Task: estimate the r²SCAN result for the (010) surface of Cd2HgSTe2 (Imm2) (8.9 Å film).
Answer: electron affinity 4.5 eV

Task: estimate the MS2 result for a sheet of r-BN (R3m) (1 layer).
Answer: electron affinity 1.0 eV
Experiment gives BN (cubic, F-43m) an electron affinity of -0.3 eV.

Q: What does r²SCAN give for InScN2(11-20) (P3m1, no. 156) (5.3 Å thick film)?
A: The electron affinity is 3.3 eV.

Task: estimate the HSE06@PBE result for the (100) surface of ZrO2 (Pca21) (10.5 Å film).
Answer: electron affinity 3.1 eV
When ZrO2 (phase not stated) is measured, the electron affinity is 2.07 eV.

Q: What does HSE06@PBE give for the (10-10) surface of Ga3AlIn2N6 (P31m) (9.9 Å film)?
A: The electron affinity is 3.9 eV.

Q: What does GGA-PBEsol give for NbTaMgO6(100) (P-421m, no. 113) (7.1 Å thick film)?
A: The electron affinity is 5.1 eV.

Q: What does GGA-PBEsol give for RbCs3Br2I2(10-10) (R-3m, no. 166) (6.0 Å thick film)?
A: The electron affinity is 1.7 eV.

Task: estimate the GGA-PBE result for a 2D sheet of V2ZrO6H2.
Answer: electron affinity 5.1 eV

Task: estimate the rVV10 result for α-copper indium diselenide(110) (8.2 Å thick film).
Answer: electron affinity 4.5 eV
Experimentally, CuInSe2 (chalcopyrite, I-42d) has an electron affinity of 4.48 eV.

Q: What does PBE0@PBE give for magnesium silicon nitride(11-20) (P3m1, no. 156) (9.3 Å thick film)?
A: The electron affinity is 2.3 eV.

Q: What does HSE06@PBE give for AlBN2(11-20) (R3m, no. 160) (7.2 Å thick film)?
A: The electron affinity is 2.4 eV.

Q: What does HSE06@PBE give for aluminum oxide(11-20) (R3m, no. 160) (4.5 Å thick film)?
A: The electron affinity is 3.0 eV.
As measured, Al2O3 (phase not stated) has an electron affinity of 1.92 eV.

Task: estimate the HSE06@PBE result for a 2D sheet of HfSSe (P2/m, no. 10) (4 monolayers).
Answer: electron affinity 4.9 eV

Q: What does LDA give for a sheet of GeP (C2/m) (2 layers)?
A: The electron affinity is 4.5 eV.

Task: estimate the HSEsol result for NiPdCs4Sb4(010) (C2/m, no. 12) (15.1 Å thick film) (remark: doubtful: the cells may differ in a second way, such as a distortion that only some of them made, so their differences needn't come from the stated change).
Answer: electron affinity 2.2 eV

Q: What does GGA-PBE give for the (0001) surface of α-quartz SiO2 (P3121) (9.2 Å film)?
A: The electron affinity is 4.8 eV.
Experiment gives SiO2 (amorphous) an electron affinity of 0.9 eV (300 K, approximate).